Computed values

gaseous RuH2(PF3)3, name: dihydridotris(trifluorophosphine)ruthenium | ωB97M-V//ωB97X-D3(BJ) | fraction of the relaxed anion's excess-electron orbital outside the occupied free-atom shells: 9 % | RMS radius of the excess-electron orbital in the relaxed anion: 1.8 Å
gaseous SnMe3(OSiMe3), name: trimethyl(trimethylsiloxo)tin | ωB97M-V//ωB97X-D3(BJ) (remark: the ion is at best metastable) | fraction of the relaxed anion's excess-electron orbital outside the occupied free-atom shells: 5 % | RMS radius of the excess-electron orbital in the relaxed anion: 2.2 Å
gaseous Si(GeH3)F3, name: trifluoro(germyl)silane | ωB97M-V//ωB97X-D3(BJ) | fraction of the relaxed anion's excess-electron orbital outside the occupied free-atom shells: 10 % | RMS radius of the excess-electron orbital in the relaxed anion: 2.3 Å
gaseous GaMe2(OEt), name: ethoxodimethylgallium | ωB97M-V//ωB97X-D3(BJ) (remark: the ion is at best metastable) | fraction of the relaxed anion's excess-electron orbital outside the occupied free-atom shells: 12 % | RMS radius of the excess-electron orbital in the relaxed anion: 2.3 Å
gaseous Ir(SiH3)(CO)2, name: dicarbonyl(silyl)iridium | ωB97M-V//ωB97X-D3(BJ) | fraction of the relaxed anion's excess-electron orbital outside the occupied free-atom shells: 9 % | RMS radius of the excess-electron orbital in the relaxed anion: 2.3 Å
gaseous IrCp(CO)(PMe3), name: carbonyl(cyclopentadienyl)(trimethylphosphine)iridium | ωB97M-V//ωB97X-D3(BJ) (remark: the ion is at best metastable) | fraction of the relaxed anion's excess-electron orbital outside the occupied free-atom shells: 8 % | RMS radius of the excess-electron orbital in the relaxed anion: 2.4 Å
gaseous Rh(SiH3)(CO)2, name: dicarbonyl(silyl)rhodium | ωB97M-V//ωB97X-D3(BJ) | fraction of the relaxed anion's excess-electron orbital outside the occupied free-atom shells: 6 % | RMS radius of the excess-electron orbital in the relaxed anion: 2.3 Å
gaseous AlMe2(NiPr2), name: (diisopropylamido)dimethylaluminium | ωB97M-V//ωB97X-D3(BJ) (remark: the ion is at best metastable) | fraction of the relaxed anion's excess-electron orbital outside the occupied free-atom shells: 18 % | RMS radius of the excess-electron orbital in the relaxed anion: 2.8 Å